Simulation summary

According to r2SCAN with a full core hole, an O atom (neighbours Ga at 1.85 Å (which has 4 O), Ga at 1.94 Å (4 O), Zn at 1.96 Å (4 O)) in InGaZnO₄ (amorphous) (defect-free, quenched sample 5, 1 eV broadening, energy scale calibrated to ZnO's measured peak) (remark: such values missed their lab check; a learned potential made the glass) has an oxygen K-edge photoabsorption onset (defined by σ reaching 0.25 Mb) of 532.24 eV, an O K-edge absorption centroid position in the 528–548 eV window of 538.80 eV, an O K-edge XANES peak energy (peak 1 of 3) of 535.2 eV, an O K-edge NEXAFS peak energy (2nd peak out of 3) of 538.1 eV and an O K-edge XANES peak position (peak 3 of 3) of 545.8 eV.